First-principles data

1. a-InGaZnO₄ at a low density of 5.53 g/cm³, Ga atom (bonded to 4 O; 3.57 Å from the defect) at an O vacancy (charge +2; the missing O was bonded to 2 In and 1 Zn; nearest metals Zn at 2.8 Å, In at 2.9 Å, Zn at 3.2 Å, In at 3.3 Å and Ga at 3.6 Å): HSE06 on r2SCAN geometries (remark: such values missed their lab check; a learned potential made the glass) ⁷¹Ga NMR quadrupolar coupling parameter C_Q -9.4 MHz